Calculated properties

full-Heusler GaCo₂Fe, Sn on the Fe site, 1 in 8 by r²SCAN+rVV10 → DOS near E_F (about ±0.4 eV) 0.458 states/eV per atom, spin polarization P close to the Fermi level -14.33 %, net spin magnetization integrated over the cell 37.16 μ_B, largest local spin magnetic moment μ_spin 2.989 μ_B